Calculated properties

## Ag₂AlGaY (100) (P4/nmm), film thickness 8.3 Å
PET-OMAD-S (machine-learned potential) results
surface energy: 1.23 J/m²

## Fe₂Si (diiron silicide) (P4/mmm), (101) face, film thickness 10.5 Å
r²SCAN results
remark: doubtful: it includes the strain energy of another functional's geometry
surface energy: 2.57 J/m²

## SrWO₄ (strontium tungsten oxide) (Cmc2₁), (110) face, film thickness 11.2 Å
BEEF-vdW results
remark: doubtful: it includes the strain energy of another functional's geometry
surface energy: 0.50 J/m²

## GaInLa₂ (110) (Fm-3m), film thickness 13.5 Å
GGA-PBEsol results
surface energy: 0.93 J/m²

## SeZr₃ (110) (I-4), film thickness 7.8 Å
GGA-PBEsol results
surface energy: 1.58 J/m²

## RhTa₂Zr₂ (101) (I4/mmm), film thickness 13.0 Å
PET-OMAD-S (machine-learned potential) results
surface energy: 2.19 J/m²

## Hg₅Mn₂ (100) (P4/mbm), film thickness 14.6 Å
GGA-PBEsol results
surface energy: 0.59 J/m²

## Nb11W (Immm), (001) surface, 4.9 Å film
r²SCAN results
surface energy: 2.36 J/m²

## AlAu₈ (100) (C2/m), film thickness 17.6 Å
HSE results
remark: doubtful: it includes the strain energy of another functional's geometry
surface energy: 0.99 J/m²

## Co₈Ir (001) (I4/mmm), film thickness 7.0 Å
BEEF-vdW results
remark: doubtful: it includes the strain energy of another functional's geometry
surface energy: 2.48 J/m²

## AuGaZn₄ (110) (P4/mmm), film thickness 9.7 Å
PET-OMat-S (machine-learned potential) results
surface energy: 0.37 J/m²

## O₄SbSc (001) (P2₁/c), film thickness 5.3 Å
SCAN+rVV10 results
remark: doubtful: it includes the strain energy of another functional's geometry
surface energy: 1.66 J/m²

## Ga2Al2NP3 (P3m1), (11-20) surface, 9.2 Å film
HSE results
remark: doubtful: it includes the strain energy of another functional's geometry
surface energy: 0.36 J/m²

## Ni2CuAl4 (R3m), (11-20) surface, 4.1 Å film
GGA-PBEsol results
surface energy: 1.59 J/m²

## Na5InO4 (Pmmn), (010) surface, 3.8 Å film
r2SCAN+D4 results
surface energy: 0.90 J/m²

## AlInPSb (11-20) (R3m), film thickness 6.3 Å
PET-OMat-S (machine-learned potential) results
surface energy: 0.35 J/m²